Calculated properties

Li6MgO4 (space group P42/nmc)
functional: r2SCAN
magnetization M: 0.00 μB/atom

AgC4N3 (space group Cmcm)
functional: r2SCAN
magnetization M: 0.00 μB/atom

ScMgAu2 (space group Fm-3m)
functional: PBEsol
magnetization M: 0.00 μB/atom

LiNiAsH (space group P-6m2)
functional: r2SCAN
magnetization M: 0.00 μB/atom

SrScS2 (space group R-3m)
functional: r2SCAN
magnetization M: 0.00 μB/atom

Sr2Zn2SbAs3 (space group Imm2)
functional: r2SCAN+rVV10
magnetization M: 0.00 μB/atom

LiAlSi (space group P4/nmm)
functional: PBE
magnetization M: 0.00 μB/atom

Na2PtH4 (space group I4/mmm)
functional: r2SCAN+rVV10
magnetization M: 0.00 μB/atom

Tl3(SeO3)(OH) (space group R3m)
functional: r2SCAN
magnetization M: 0.00 μB/atom

Sn2SiSe4 (space group Pc)
functional: r2SCAN
magnetization M: 0.00 μB/atom

NaLaCu2Sb2 (space group P-3m1)
functional: r2SCAN
magnetization M: 0.00 μB/atom

Rb2KPOS3 (space group Cm)
functional: r2SCAN
magnetization M: 0.00 μB/atom

CaZnSb2 (space group P21/m)
functional: r2SCAN+rVV10
magnetization M: 0.00 μB/atom

CsTaS3 (space group P63mc)
functional: r2SCAN
magnetization M: 0.00 μB/atom

AgCuI2 (space group F-43m)
functional: r2SCAN+D4
magnetization M: 0.00 μB/atom

LiSbTeO6 (space group P312)
functional: r2SCAN
magnetization M: 0.00 μB/atom

Ba2TiSnO6 (space group Fm-3m)
functional: HSE06
magnetization M: 0.00 μB/atom

ScGeS3 (space group R-3)
functional: LDA
magnetization M: 0.00 μB/atom

Th3ScPb3Bi (space group R3m)
functional: r2SCAN
magnetization M: 0.00 μB/atom

SrGeH (space group Cmcm)
functional: PBEsol
magnetization M: 0.00 μB/atom

Rh6Bi2As3 (space group P-6m2)
functional: PBE
magnetization M: 0.00 μB/atom

HgMoO4 (space group Pmn21)
functional: r2SCAN+D4
magnetization M: 0.00 μB/atom

MgTi2B2O2 (space group R-3m)
functional: r2SCAN
magnetization M: 0.00 μB/atom

LaMgAg2 (space group Fm-3m)
functional: r2SCAN
magnetization M: 0.00 μB/atom

Tl3SeCl (space group Cmcm)
functional: r2SCAN+rVV10
magnetization M: 0.00 μB/atom

Ca2(CN2)F2 (space group C2/m)
functional: HSE06
magnetization M: 0.00 μB/atom

BaSnCl4 (space group Amm2)
functional: r2SCAN
magnetization M: 0.00 μB/atom

Mg2B3C (space group Pmm2)
functional: r2SCAN
magnetization M: 0.00 μB/atom

Sr(N3)2 (space group Fddd)
functional: r2SCAN
magnetization M: 0.00 μB/atom

Cs2NiH6 (space group P-3m1)
functional: r2SCAN+rVV10
magnetization M: 0.00 μB/atom

La2Ir3Pt (space group R-3m)
functional: r2SCAN
magnetization M: 0.00 μB/atom

PbBeF4 (space group Pnma)
functional: r2SCAN
magnetization M: 0.00 μB/atom